Computed values

orthorhombic sodium zinc telluride Na2ZnTe2 (space group Ibam), elements: metals | r2SCAN meta-GGA | lowest E_f (antisite pair): 1.17 eV
Ga2Te3 (space group Cc) | r2SCAN+rVV10 (remark: another defect is cheaper) | lowest E_f (antisite pair): 2.41 eV
tetragonal Sc2SiSe (space group I41/amd), elements: metals | r2SCAN+rVV10 | lowest E_f (antisite pair): 7.38 eV
monoclinic Zn2Sn2SbP3 (space group C2) | r2SCAN+rVV10 | lowest E_f (antisite pair): 0.68 eV